Simulation summary

diamond cubic Si, In substitutional neighboring a Pt substitutional, charge 0, spin 1/2, about Cs symmetry, nucleus: Si with 4 Si at 2.35 to 2.36 Å, 3.76 Å from the atom with the most spin, mean of 2 alike
functional: DD-PBE0 on HSE06 geometries
remark: the isotropic part lacks core polarization
Si-29 contact hyperfine constant: -17.4 MHz
²⁹Si anisotropic hyperfine parameter b (with A∥ = a + 2b): -3.64 MHz

4H-SiC (P63mc), Tc on Si's site, 4H polytype, charge 0, spin 1/2, on the quasi-cubic site of Si, about C1 symmetry, nucleus: Si with 4 C at 1.87 to 1.89 Å, 3.12 Å from the atom with the most spin
functional: r2SCAN on HSE06 geometries
remark: the isotropic part lacks core polarization
Si-29 contact hyperfine constant: -39.6 MHz
²⁹Si anisotropic hyperfine parameter b (with A∥ = a + 2b): -3.23 MHz

sinoite (Si2N2O), Bi at the Si position, charge -2, spin 1/2, about C1 symmetry, nucleus: Si with 1 O at 1.63 Å and 3 N at 1.64 to 1.79 Å, 2.95 Å from the atom with the most spin
functional: DD-PBE0 on HSE06 geometries
remark: this charge is never the stable one; the isotropic part lacks core polarization
Si-29 contact hyperfine constant: 3.94 MHz
²⁹Si anisotropic hyperfine parameter b (with A∥ = a + 2b): 0.22 MHz

zinc-blende SiGe (F-43m), Ga on Si's site next to a vacancy of Si, an ordered alloy, charge 0, spin 1/2, about C1 symmetry, nucleus: Si with 4 Ge at 2.38 to 2.40 Å, 2.4 Å from the atom with the most spin
functional: DD-PBE0 on HSE06 geometries
remark: the isotropic part lacks core polarization
Si-29 contact hyperfine constant: -7.92 MHz
²⁹Si anisotropic hyperfine parameter b (with A∥ = a + 2b): -4.00 MHz

alpha-quartz SiO2 (P3221), As at the Si position neighboring Zr at the Si position, charge 0, spin 1/2, about C1 symmetry, nucleus: Si with 4 O at 1.61 to 1.63 Å, 3.11 Å from the atom with the most spin
functional: r2SCAN on HSE06 geometries
remark: this charge is never the stable one; the isotropic part lacks core polarization
Si-29 contact hyperfine constant: -16.8 MHz
²⁹Si anisotropic hyperfine parameter b (with A∥ = a + 2b): -2.77 MHz

zircon (ZrSiO4), La at the Zr position neighboring La at the Zr position, charge +2, spin 2, about C2 symmetry, nucleus: Si with 4 O at 1.60 to 1.65 Å, 1.65 Å from the atom with the most spin, mean of 2 alike
functional: DD-PBE0 on HSE06 geometries
remark: the defect's images may have set the spin's place; the isotropic part lacks core polarization
Si-29 contact hyperfine constant: 6.84 MHz
²⁹Si anisotropic hyperfine parameter b (with A∥ = a + 2b): -0.28 MHz

hafnon (HfSiO4), Mn at the Hf position, charge -2, spin 5/2, about D2d symmetry, nucleus: Si with 4 O at 1.60 to 1.64 Å, 3.61 Å from the atom with the most spin, mean of 4 alike
functional: DD-PBE0 on HSE06 geometries
remark: the isotropic part lacks core polarization
Si-29 contact hyperfine constant: -2.18 MHz
²⁹Si anisotropic hyperfine parameter b (with A∥ = a + 2b): -0.40 MHz

β-Si3N4 (P63/m), C at the N position neighboring a Si-on-N antisite defect, charge -1, spin 1/2, on the N site with 3 Si at a mean 1.73 Å and the N site with 3 Si at a mean 1.73 Å, about C1 symmetry, nucleus: Si with 1 C at 1.95 Å and 3 Si at 2.11 to 2.19 Å, part of the defect, 2.11 Å from the atom with the most spin
functional: r2SCAN on HSE06 geometries
remark: this charge is never the stable one; the isotropic part lacks core polarization
Si-29 contact hyperfine constant: -36.1 MHz
²⁹Si anisotropic hyperfine parameter b (with A∥ = a + 2b): -9.12 MHz